Simulation summary

We ran r2SCAN+rVV10 on the band of the Si-O stretch of OH bonded to Si and Y (one mode per cell) at the reacting site before the step Y-O-H* + HfCl4 → Y-O-HfCl3* + HCl (earlier: YCp3 binds at O-H and loses Cp as CpH, then H2O replaces the grafted group's Cp with OH, releasing CpH (twice)) on SiO2(101) (α-cristobalite, 4.9 single silanols/nm²) (1.6 nm² cell) (remark: one OH had gained or lost an atom beforehand, which the equation doesn't show) and found that its mean length of the stretching bonds is 1.653 Å.